Calculated properties

We ran r2SCAN meta-GGA on Sr2SnO4 (strontium orthostannate) (No. 138) (+3.6% equibiaxial strain in (001), other strain components zero) and found that its CBM effective mass is 0.40 m_e.
We ran PET-OMat-S (machine-learned potential) on Mg4Bi2N (No. 139) and found that its lowest ω_opt(Γ) (< 0 if imaginary) is 56.76 1/cm.
We ran PET-MAD-S 1.6 (machine-learned potential) on Pt2PbSi2 (No. 194) and found that its volume is 18.5 Å³ per atom.
When MgHg2Be2Te5 (R3m) (at 1 GPa) is calculated with r2SCAN meta-GGA, the volume is 29.2 Å³ per atom.
When BaZrN2 (No. 166) (-0.8% equibiaxial strain in (10-10)) is calculated with GGA-PBEsol, the Fermi velocity averaged over the Fermi surface is 2.989 10⁵ m/s, the energy relative to the unstrained structure is 2.425 meV/atom and the average in-plane stress (σxx + σyy)/2 (tensile > 0) is -2.820 GPa.
When C2H6N10O2 (No. 2) is calculated with HSE06+D3(BJ) (remark: without LO-TO splitting), the maximum zone-center phonon frequency (no LO-TO splitting) is 3031 1/cm.
We ran rev-vdW-DF2 on ordered MoReS0.5Se3.5 (No. 8) ([001] axis strained uniaxially by -1.6%) and found that its density of states within about 0.4 eV of the Fermi energy is 0.200 states/eV per atom, its energy relative to the unstrained structure is 2.398 meV/atom and its σ_uniaxial (tensile > 0) is -2.276 GPa.
We ran PBEsol+U+SOC on CuAl3P2Se2 (No. 115) and found that its elastic modulus C13 is 61.22 GPa, its elastic modulus C33 is 107.5 GPa, its elastic modulus C44 is 44.95 GPa, its Poisson's ratio (Voigt–Reuss–Hill average) is 0.302, its speed of sound (longitudinal, polycrystalline) is 5.891 km/s and its transverse wave speed cT in a polycrystalline solid is 3.138 km/s.
When Si3Ge6C (No. 160) ([0001] axis strained uniaxially by -1%) is calculated with r2SCAN meta-GGA, the volume is 19.7 Å³ per atom.
We ran r2SCAN meta-GGA on KAgRuCl6 (No. 149) (remark: doubtful: the cells may be in different spin or electronic states, so their differences needn't come from the stated change) and found that its largest on-site spin moment is 1.351 μB.
When MgTiFe4 (No. 216) ([111] axis strained uniaxially by +1%) is calculated with GGA-PBEsol (remark: doubtful), the energy relative to the unstrained structure is 0.929 meV/atom and the σ_uniaxial (tensile > 0) is 2.532 GPa.
We ran BEEF-vdW on Rh4Ru (No. 166) and found that its density of states within about 0.2 eV of the Fermi energy is 1.199 states/eV per atom.